{"compound": "Cs2FeCrS4", "space_group": "Fddd", "method": "r2SCAN+rVV10", "G [GPa]": 8.2, "elastic modulus [GPa]": 21.7, "Poisson ratio (ν)": 0.33, "crystallographic density Dx [g cm⁻³]": 3.60, "K [GPa]": 19.7, "A^U": 4.8}
{"compound": "Ti2MnPt9", "space_group": "P4/mmm", "method": "r2SCAN", "mean Bader basin volume V_Bader of Ti [Å^3]": 8.7, "mean Bader basin volume V_Bader of Mn [Å^3]": 9.8, "mean Bader basin volume V_Bader of Pt [Å^3]": 17.0}
{"compound": "C15H16AgN3O3S", "space_group": "P-1", "method": "r2SCAN+rVV10", "energy spacing of the two uppermost valence bands [eV]": 0.01}
{"compound": "BiTeI (bismuth tellurium iodide)", "space_group": "P63mc", "method": "r2SCAN+rVV10", "mean net atomic charge of Bi from Bader analysis [e]": 0.90, "mean net atomic charge of Te from Bader analysis [e]": -0.43, "mean net atomic charge of I from Bader analysis [e]": -0.47}
{"compound": "Nb14RhSn", "space_group": "Cmmm", "method": "r2SCAN", "mean net atomic charge of Nb from Bader analysis [e]": 0.16, "mean net atomic charge of Rh from Bader analysis [e]": -1.38, "mean net atomic charge of Sn from Bader analysis [e]": -0.87}
{"compound": "SrCa2Ag2Al7", "space_group": "R-3m", "method": "r2SCAN", "interband ε2 at 3 eV": 12, "interband ε2 at 5 eV": 4.4}
{"compound": "BaCaSnSb2", "space_group": "Cmc21", "method": "HSE06", "calculated band gap Eg [eV]": 0.33}
{"compound": "V2Fe3Co4", "space_group": "C2/m", "method": "r2SCAN", "worst-axis ρ0λ [×10⁻¹⁶ Ω m²]": 14.3, "transport spin polarization Pt [%]": -2}